First-principles data

bromine transfer from adsorbed SiBr₂Cl to the Si-terminated TiSi(210) surface (b < c < a setting) to form adsorbed SiBrCl | RPBE//rev-vdW-DF2 | activation energy from the adsorbed reactant 0.08 eV
the reaction CH2OH* → HCHO* + H* on Al/Ni-terminated NiAl(110) | rev-vdW-DF2 (remark: this method missed its lab check) | activation energy from the adsorbed reactant 0.51 eV